Formula & Symmetry & System & Functional & Remark & Result & measured \\
\hline
ordered Sb₂S₁.₅Se₁.₅ & - & freestanding sheet & DFT (r2SCAN) & - & lattice constant a 3.879 Å; lattice constant b 9.610 Å; mean distance to the nearest neighbour 2.541 Å; height between the outermost atoms 7.051 Å; shortest distance from Se to its first shell of neighbours 2.633 Å; longest distance from Se to its first shell of neighbours 2.870 Å & - \\
Na2NiS2 & Ibam & - & DFT-PBEsol & not the ground state & lowest optical phonon at the zone centre (negative if imaginary) 102.7 cm⁻¹ & - \\
orthorhombic Bi1 Li9 Sb2 & Immm & (001) biaxial strain, ε = +1.5% & GLLB-SC & - & hole mass (harmonic mean over directions) 0.283 m_e & - \\
tetragonal Ce1 S2 & P4/nmm & - & DFT (LDA) & doubtful: it includes the strain energy of another functional's geometry & formation energy -1.89 eV/atom & Ce1 S2 (phase not stated): formation enthalpy -153.9 kcal/mol (298 K) \\
monoclinic Cd1 Hg1 S4 Zn2 & Pm & - & Stillinger-Weber (force field) & without LO-TO splitting & highest zone-center phonon frequency 451 cm-1 & - \\
Co3P2O8 & P-1 & - & hybrid DFT (HSE06) & doubtful: the cell isn't fully relaxed & net magnetic moment 0.69 μB/atom & - \\
rhombohedral La2 Mn1 O6 Zn1 & R3̄ & - & optPBE-vdW & - & formation energy -2.84 eV/atom & - \\
tetragonal K2 Se4 Sn1 Zn1 & I4̄2m & - & hybrid DFT (HSE06) & - & mean electron effective mass 0.27 m_e & - \\
tetragonal Cd2 Cu1 Ga1 S4 & I4̄2m & -1.5% [001] uniaxial strain & hybrid DFT (HSE06) & - & computed band gap 1.94 eV & - \\
monoclinic S4 Se1 Sn8 Te3 & C2/m & -1% [001] uniaxial strain & hybrid DFT (HSE06) & - & computed band gap 0.00 eV & - \\
Ba4Pd4Li3CdZn4 & R3m & - & AM05 & - & computed band gap 0.00 eV & - \\
NbMo3Se7Te & P3m1 & - & r²SCAN+D3(BJ) & - & formation energy -0.74 eV/atom & - \\